Calculated properties

r2SCAN+rVV10 gives one H2 molecule on free-standing monolayer h-BN with a triangular nine-atom hole (six B and three N) whose 9 rim atoms each carry one H (in the van der Waals well) a distance of its centre of mass from the sheet's mid-plane of 1.43 Å, a lateral distance of its centre of mass from the defect's centre of 1.26 Å, an acute angle between the molecule's axis and the sheet's normal of 53 degrees, a Bader charge of the molecule of 0.00 e, a shortest distance from the molecule's H to the sheet's N of 2.84 Å and a shortest distance from the molecule's H to the sheet's H of 2.61 Å.
r2SCAN+rVV10 predicts that one H$_2$S molecule on free-standing single-layer graphene with one N-substituted nanopore (six C atoms of one ring removed, 6 edge C → N) (in its physisorption well on the way out) (remark: the molecule can also react with the sheet) has a distance of its centre of mass from the sheet's mid-plane of 2.24 Å, a lateral distance of its centre of mass from the defect's centre of 0.24 Å, an angle between the line from the molecule's S to the mean of its H and the normal that points away from the sheet of 113 degrees, a Bader charge of the molecule of 0.01 e, a shortest distance from the molecule's S to the sheet's N of 3.44 Å and a shortest distance from the molecule's H to the sheet's N of 2.85 Å.
r2SCAN+rVV10 gives a pristine freestanding hexagonal SiO$_2$ bilayer with one CO$_2$ molecule on it (in the van der Waals well) a distance of its centre of mass from the sheet's mid-plane of 4.55 Å, an acute angle between the molecule's axis and the sheet's normal of 65 degrees, a Bader charge of the molecule of -0.01 e, a shortest distance from the molecule's C to the sheet's O of 3.02 Å, a shortest distance from the molecule's C to the sheet's Si of 3.58 Å and a shortest distance from the molecule's O to the sheet's Si of 3.58 Å.
r2SCAN+rVV10 gives one H2O molecule on free-standing monolayer 1H-MoS2 with two S vacancies, one in each face and as close as they can be (in the van der Waals well) (remark: the molecule can also react with the sheet) a distance of its centre of mass from the sheet's mid-plane of 3.51 Å, a lateral distance of its centre of mass from the defect's centre of 0.06 Å, an angle between the line from the molecule's O to the mean of its H and the normal that points away from the sheet of 40 degrees, a Bader charge of the molecule of -0.01 e, a shortest distance from the molecule's H to the sheet's S of 2.93 Å and a shortest distance from the molecule's O to the sheet's Mo of 3.79 Å.